Simulation summary

r2SCAN+rVV10 gives Ba7Pd3Sr in Cm a resistivity times mean free path along worst axis of 71.4 ×10⁻¹⁶ Ω m².

DFT-r2SCAN gives CaRh2Ga2B in P4/mmm a resistivity times mean free path along worst axis of 27.6 ×10⁻¹⁶ Ω m².

DFT-r2SCAN predicts that Ge4Mn3Ni4 in Immm has a resistivity times mean free path along worst axis of 19.5 ×10⁻¹⁶ Ω m² and a spin polarisation of current of 56 %.

DFT-r2SCAN gives AlNbY in P4/nmm a resistivity times mean free path along worst axis of 47.9 ×10⁻¹⁶ Ω m².

DFT-r2SCAN gives Ag4IrSc5 in P4/mmm a resistivity times mean free path along worst axis of 13.6 ×10⁻¹⁶ Ω m².

r2SCAN+rVV10 predicts that Bi4IrPt in P2/m has a resistivity times mean free path along worst axis of 12.6 ×10⁻¹⁶ Ω m².

DFT-r2SCAN gives As4Ca2Ni3Ru in P-4m2 a resistivity times mean free path along worst axis of 47.9 ×10⁻¹⁶ Ω m² and a spin polarisation of current of -9 %.

DFT-r2SCAN predicts that RhPt3In in Cmcm has a resistivity times mean free path along worst axis of 44.2 ×10⁻¹⁶ Ω m².

DFT-r2SCAN predicts that AgCuF6Sn in P-31c has a resistivity times mean free path along worst axis of 179 ×10⁻¹⁶ Ω m² and a spin polarisation of current of 20 %.

DFT-r2SCAN gives OSiY3 in Pnma a resistivity times mean free path along worst axis of 82.4 ×10⁻¹⁶ Ω m² and a spin polarisation of current of 66 %.

DFT-r2SCAN predicts that WRh5Pt2 in I4/mmm has a resistivity times mean free path along worst axis of 14.3 ×10⁻¹⁶ Ω m².

DFT-r2SCAN predicts that HfRuTi2 in P4/mmm has a resistivity times mean free path along worst axis of 14.2 ×10⁻¹⁶ Ω m².

DFT-r2SCAN gives Ag3Ga5La2 in Ibam a resistivity times mean free path along worst axis of 23.0 ×10⁻¹⁶ Ω m².

r2SCAN+rVV10 predicts that Rb3Ce2ThS6 in C2/m has a resistivity times mean free path along worst axis of 259 ×10⁻¹⁶ Ω m².

DFT-r2SCAN gives CuHf2In in I4/mmm a resistivity times mean free path along worst axis of 28.8 ×10⁻¹⁶ Ω m².

DFT-r2SCAN gives Cu6GeZn3 in P2_1/m a resistivity times mean free path along worst axis of 12.4 ×10⁻¹⁶ Ω m².